{"formula": "Ge4 Hf4 Pd1 Pt3", "sg": "P-43m", "case": "on the lattice of Ti4PdPt3Ge4", "xc": "HSE06", "calculated band gap E_g [eV]": 1.4}
{"formula": "BaV2As2O11", "sg": "R-3m", "xc": "PBEsol", "calculated E_g^dir [eV]": 0.524}
{"formula": "KLa2F7", "sg": "Cmmm", "xc": "r2SCAN", "lowest q = 0 optical phonon frequency ν_opt (minus sign if imaginary) [1/cm]": -72.66, "average high-frequency dielectric constant": 2.086, "directionally averaged long-wavelength refractive index": 1.444}
{"formula": "BeHgS2", "sg": "P-4m2", "case": "-1.5% uniaxial strain along [001]", "xc": "PBEsol", "calculated band gap E_g [eV]": 1.1}
{"formula": "TiCu3", "sg": "Pm-3m", "xc": "PBEsol+SOC", "calculated band gap E_g [eV]": 0.0}
{"formula": "ordered Cs0.5Rb0.5Te", "sg": "Pmc2_1", "xc": "PBEsol", "polycrystalline longitudinal sound velocity [km s⁻¹]": 2.244, "transverse sound velocity v_t of the polycrystalline aggregate [km s⁻¹]": 1.283, "Debye temperature derived from elastic moduli [K]": 123.6}
{"formula": "In2 Rh1", "sg": "Fm-3m", "xc": "M06-SX", "calculated band gap E_g [eV]": 0.0}
{"formula": "Ge4 Pb3", "sg": "R-3m", "xc": "r2SCAN", "theoretical density [g/cm³]": 7.061, "mean nearest-neighbour (NN) spacing [Å]": 2.612, "lattice parameter along the a axis [Å]": 4.416, "c-axis lattice parameter [Å]": 76.21, "average Pb-site bond length (4 nearest neighbors) [Å]": 2.776}
{"formula": "F3 K1 Li2", "sg": "I4/mmm", "xc": "r²SCAN+D3(BJ)", "remark": "without LO-TO splitting", "maximum zone-center phonon frequency (no LO-TO splitting) [1/cm]": 525}
{"formula": "Al2 C1 S1", "sg": "P-4m2", "xc": "PBEsol", "calculated band gap E_g [eV]": 0.3}
{"formula": "Ir7 Rh1", "sg": "Fm-3m", "xc": "PBEsol+DMFT", "largest screened d-shell local moment in the paramagnetic phase [μB]": 0.070, "maximum instantaneous local moment of a d shell [μB]": 1.278, "effective mass enhancement": 1.020}
{"formula": "Pb1 Ta3", "sg": "Cmcm", "xc": "r2SCAN", "remark": "without LO-TO splitting", "maximum zone-center phonon frequency (no LO-TO splitting) [1/cm]": 186}